Computed values

Within GFN1-xTB (tight binding), ordered Sn$_{0.3}$Si$_{0.7}$ (space group #160) is found to have a modulus of rigidity (Hill average) of 29.34 GPa, a Hill-averaged Young's modulus of 76.53 GPa, a c$_{11}$ of 102.1 GPa, a c$_{12}$ of 41.05 GPa, a c$_{13}$ of 42.29 GPa and a c$_{33}$ of 135.6 GPa.

ordered Zr$_{0.375}$Hf$_{0.625}$Si (space group #25) (under an applied pressure of 2 GPa) was studied in r²SCAN, where its mean atomic volume equals 17.5 Å³/atom.

Within SCAN, Sn$_2$Pb$_3$Si$_3$ (space group #6) ((001) biaxial strain, ε$_∥$ = -2.4%, ε$_⊥$ = 0) is found to have a DOS within ~0.2 eV of E$_F$ of 0.372 states/eV per atom.

Within GGA-PBEsol, Li2NiH4 (space group I4/mmm) is found to have an enthalpy of formation of -0.28 eV/atom.

tetragonal ZrO$_2$ (biaxially strained by -1.5% in the (001) plane) was studied in GGA-PBE, where its lowest ω$_{opt}$(Γ) (< 0 if imaginary) equals 103.4 cm^-1, its ⟨ε$_∞$⟩ equals 5.463, its static refractive index n(0) averaged over directions equals 2.337 and its birefringence n$_∥$ − n$_⊥$ relative to the optic axis equals -0.121. As measured, ZrO2 (tetragonal, P42/nmc) has a refractive index of 2.05 (film, visible region, approximate). As measured, unstrained ZrO2 (baddeleyite, P21/c) has a size of the birefringence of 0.07 (greatest minus least index). As measured, unstrained ZrO2 (tetragonal, P42/nmc) has an electronic permittivity of 4.9 (average over directions).

Within GGA-PBE, 18R-ZnS (space group #160) (biaxially strained by +0.5% in the (0001) plane) is found to have a lattice strain perpendicular to the (0001) planes of -0.299 %.

rhombohedral Ba$_2$BiTaO$_6$ (biaxially strained by +1.6% in the (0001) plane) was studied in GGA-PBEsol, where its a-axis lattice constant equals 6.169 Å, its c equals 14.37 Å, its theoretical density equals 7.999 g/cm³, its mean nearest-neighbour distance equals 2.180 Å, its shortest center-to-vertex distance in the Bi coordination polyhedron equals 2.359 Å and its largest Bi–ligand distance in the first coordination shell equals 2.359 Å.

Within GGA-PBEsol, ScTiGa$_2$ (space group #25) is found to have a mean atomic volume of 17.7 Å³/atom.

Within GGA-PBE, Sr$_2$NbTiO$_6$ (space group #87) is found to have a DOS within ~0.2 eV of E$_F$ of 0.223 states/eV per atom.

Within HSE, Cd2SeSO8 (space group Amm2, #38) is found to have a computed energy band gap of 4.17 eV.

LiH$_2$N (space group #70) was studied in PBE+D3 (remark: doubtful: it includes the strain energy of another functional's geometry), where its enthalpy of formation equals -0.64 eV/atom. Experimentally, LiH2N (tetragonal, I-4) has a formation enthalpy of -182 kJ/mol (298 K).

Within rVV10, SnTiS$_2$Se$_2$ (space group #156) (biaxially strained by -1% in the (0001) plane) (remark: without LO-TO splitting) is found to have a highest optical phonon frequency at Γ of 322 cm^-1.

CoB (space group #62) (biaxially strained by -0.75% in the (001) plane) was studied in CHGNet 0.3.0 (machine-learned potential), where its total energy per atom referenced to zero strain equals 0.802 meV/atom and its mean in-plane stress (negative in compression) equals -2.234 GPa.

Within PW91, Al3GaSb2As2 (space group Fmm2) (+1.6% biaxial strain in the (001) plane, other dimensions held) is found to have a computed energy band gap of 0.40 eV.

Within PBE+D3(BJ), Hf$_2$TaS$_3$Se$_3$ (space group #156) ((0001) biaxial strain, ε$_∥$ = -3.6%, ε$_⊥$ = 0) is found to have a DOS within ~0.2 eV of E$_F$ of 0.309 states/eV per atom, a total energy per atom referenced to zero strain of 31.33 meV/atom and a mean in-plane stress (negative in compression) of -6.472 GPa.

Within GGA-PBE, YRh$_3$C (space group #221) (uniaxial strain ∥ [111]: +1.5%) is found to have a computed energy band gap of 0.00 eV.